## Bi6TeO12 in R-3, no. 148, Bi_{i} center, growth conditions giving the lowest defect formation energy
r2SCAN+rVV10 with HSE06 band edges results
remark: further charges may be stable
energy of formation for net charge +3 with the electron chemical potential at the VBM: -1.13 eV